First-principles data

Compound  Symmetry  Case  Method  Ionization potential [eV]  experimental value
Cd$_{2}$Hg$_{2}$ZnSe$_{5}$(100) slab  I-4m2, no. 119  thickness t = 6.4 Å  GGA-PBEsol  5.24  -
In$_{5}$As$_{2}$Sb$_{3}$(010) slab  Cm, no. 8  thickness t = 9.0 Å  GGA-PBEsol  4.71  -
LaBiO$_{3}$(100) slab  Pnma, no. 62  thickness t = 6.5 Å  BEEF-vdW  5.66  -
SrPO3F  P21/c  (001) surface, 10.3 Å film  r²SCAN  7.10  -
Al2AsSb  P3m1  (11-20) surface, 4.2 Å film  DFT-LDA  5.65  -
LaYO$_{4}$(010) slab  Cm, no. 8  thickness t = 4.0 Å  HISS  6.18  -
HfSnS4  C2/c  sheet, 2 layers  WC  6.72  -
CsRb$_{4}$Br$_{5}$(001) slab  Immm, no. 71  thickness t = 12.2 Å  r²SCAN  5.59  -
MgPbSnSe3  P3m1  (11-20) surface, 6.2 Å film  HISS  5.00  -
CdGe$_{2}$O$_{5}$(010) slab  P-1, no. 2  thickness t = 9.9 Å  r2SCAN+D3(BJ)-ATM  6.94  -
CsAlTe$_{2}$(101) slab  I4/mcm, no. 140  thickness t = 13.9 Å  HSE  5.02  -
LiCaBi(001) slab  Pnma, no. 62  thickness t = 12.6 Å  r²SCAN  2.91  -
rock salt radium oxide(110) slab  -  thickness t = 22.1 Å  GGA-PBEsol  2.48  -
KHBr$_{2}$(100) slab  I4/mcm, no. 140  thickness t = 7.3 Å  SCAN  7.21  -
ScInCrF$_{6}$(100) slab  C2, no. 5  thickness t = 8.7 Å  PBEsol+U  5.93  -
MgCd$_{2}$STe$_{2}$(11-20) slab  P3m1, no. 156  thickness t = 8.8 Å  r²SCAN  5.92  -
ZnHfN$_{2}$(110) slab  I-42d, no. 122  thickness t = 8.3 Å  EV93  3.41  -
Li$_{2}$SrSnSe$_{4}$(100) slab  I-42m, no. 121  thickness t = 3.5 Å  HSE  6.47  -
SnAt2  -  Al substituting for Sn in a sheet, 1 in 12  HSE  4.80  -
rutile lead(IV) oxide(100) slab  -  thickness t = 5.0 Å  N12  7.73  -
SrAg$_{2}$S$_{2}$(0001) slab  P-3m1, no. 164  thickness t = 13.8 Å  HSE  5.09  -
lanthanum vanadate (LaVO$_{4}$)  P4/nbm, no. 125  (100) face, thickness t = 11.5 Å  GGA-PBEsol  7.01  -
YSc2N3  P4/nmm  (001) surface, 13.8 Å film  HSE  3.13  -
strontium lanthanum gallate (SrLaGaO$_{4}$)  I4mm, no. 107  (100) face, thickness t = 7.7 Å  r²SCAN  4.77  -
indium gallium aluminum phosphide InGaAl3P5  Imm2, no. 44  (100) facet, 7.8 Å thick  HSE  5.97  -
PbCd$_{2}$ZnSe$_{4}$(010) slab  Cm, no. 8  thickness t = 4.2 Å  N12  5.22  -
PbS  P21/m  (010) surface, 8.0 Å film  GGA-PBEsol  4.80  PbS (Fm-3m): ionisation energy = 5 eV (photoemission threshold)
RbNa2Bi  Fm-3m  (110) surface, 14.1 Å film  HSE  3.16  -
Cu2InAlS2Se2  C2  (100) surface, 13.8 Å film  DFT-LDA  4.89  -
BaSrSi  Pnma  (100) surface, 12.6 Å film  GGA-PBEsol  1.79  -
MgZn$_{2}$O$_{3}$(010) slab  Pmn2$_{1}$, no. 31  thickness t = 9.6 Å  GGA-PBEsol  5.11  -
HfTiS$_{4}$(100) slab  P2$_{1}$, no. 4  thickness t = 11.6 Å  r²SCAN  6.30  -